{"compound": "IM2 (aqueous Ta–O cleavage by HF₂⁻, TaO(OH)₂-OTaO(OH)₂ cluster model of Ta₂O₅)", "system": "4 further explicit waters, etchant at 1 mol/L, a path on which the metal first binds the new group; at this point: with the bond whole and a new group other than water on the metal", "method": "B3LYP-D4/C-PCM", "Ta-O distance (bond to the leaving group) [Å]": 1.884}
{"compound": "exit-channel complex of the protolysis Ta(CH₃O)₃(OH)₂(g) + H₂O(g) → Ta(CH₃O)₂(OH)₃(g) + CH₃OH(g)", "system": "singlet spin state", "method": "ωB97X-D3(BJ)", "Ta-O distance (bond that the reaction breaks) [Å]": 2.35, "Ta-O Mayer bond order (bond that the reaction breaks)": 0.31, "H-O distance (bond that the reaction breaks) [Å]": 2.08, "H-O Mayer bond order (bond that the reaction breaks)": 0.03, "Ta-O distance (bond that the reaction forms) [Å]": 2.01, "Ta-O Mayer bond order (bond that the reaction forms)": 0.97}